DFT results

PET-MAD-S 1.6 (machine-learned potential) predicts that the (010) surface of CaH2F4 in Fddd (12.6 Å film) has a surface energy of 0.49 J/m2. DFT (PBEsol) gives the (010) surface plane of Mg2AgInSe4 in Cm (t_film = 8.5 Å) a surface energy of 0.37 J/m2. TM predicts that the (101) surface of IrRh4In5 in P4/mmm (12.2 Å film) (remark: doubtful: it includes the strain energy of another functional's geometry) has a surface energy of 2.23 J/m2. DFT (r2SCAN) gives the (110) surface plane of MgHfPtZn in F-43m (t_film = 9.1 Å) a surface energy of 1.54 J/m2. DFT (PBEsol) predicts that the (11-20) surface plane of La2RhPtP2 in P-6m2 (t_film = 8.3 Å) has a surface energy of 1.47 J/m2. HSE12s predicts that the (11-20) surface plane of CoPt3 in R-3m (t_film = 5.4 Å) (remark: doubtful: it includes the strain energy of another functional's geometry) has a surface energy of 2.16 J/m2. DFT (LDA) predicts that the (100) surface plane of BaSr2CaSb2O in I4mm (t_film = 9.9 Å) (remark: doubtful: it includes the strain energy of another functional's geometry) has a surface energy of 0.76 J/m2. DFT (r2SCAN) gives the (001) surface plane of TiVO4 in P21/m (t_film = 17.9 Å) a surface energy of 0.83 J/m2. SevenNet-l3i5 (machine-learned potential) gives the (110) surface plane of VNi5 in C2/m (t_film = 9.4 Å) a surface energy of 2.42 J/m2. DFT (r2SCAN) gives the (110) surface of Zr2CrZn in P4/mmm (11.5 Å film) (remark: doubtful: the reference from which the result counts may be unsound) a surface energy of 1.29 J/m2. MACE-MPA-0 (machine-learned potential) predicts that the (11-20) surface plane of RhPt3 in R-3m (t_film = 4.1 Å) has a surface energy of 2.08 J/m2. DFT (PBEsol) predicts that the (10-10) surface plane of ZrTi5 in P-62m (t_film = 8.9 Å) has a surface energy of 2.16 J/m2. DFT (LDA) predicts that the (10-10) surface of Cs2PbCl6 in P-3m1 (12.6 Å film) (remark: doubtful: it includes the strain energy of another functional's geometry) has a surface energy of 0.17 J/m2. DFT (PBEsol) predicts that the (100) surface of Ta4MoVC6 in C2/m (9.3 Å film) has a surface energy of 3.57 J/m2. BEEF-vdW predicts that the (101) surface plane of TaNb4Ge3 in I4/mcm (t_film = 9.1 Å) (remark: doubtful: it includes the strain energy of another functional's geometry) has a surface energy of 1.93 J/m2. WC gives the (100) surface plane of ScZn2Ga2 in I4/mmm (t_film = 3.9 Å) (remark: doubtful: it includes the strain energy of another functional's geometry) a surface energy of 1.22 J/m2.